Formula  Symmetry  System  Method  Result
inverse trirutile V2WO6  -  -  PBEsol+U  ε_inf 8.33; phonon contribution to the static permittivity 42.3; refr. index 2.89; double refraction 0.107; below-gap reflectance 0.236; electronic dipole polarizability 16.2 Å³ per formula unit
RuAsP  Pmn2_1  at a temperature of 300 K  r²SCAN  third-order force as a percentage of the second-order force for classical thermal displacements 12; four-phonon scattering as a percentage of all scattering of heat-carrying phonons 2; Wigner coherence term as a percentage of total κL 0.00
In2AlAsSe3  Cm  at a temperature of 300 K  r²SCAN+rVV10  50% quantile of the κL-weighted phonon frequency distribution for a 100 nm grain size 50 cm^-1; 90% quantile of the κL-weighted phonon frequency distribution for a 100 nm grain size 102 cm^-1
BaLa2O4  Fd-3m  electron carriers  r²SCAN+SOC  peak relaxation-time-normalized power factor at 300 K 6.3 ×10¹⁰ W/(m K² s); peak relaxation-time-normalized power factor at 600 K 22 ×10¹⁰ W/(m K² s); peak relaxation-time-normalized power factor at 900 K 42 ×10¹⁰ W/(m K² s)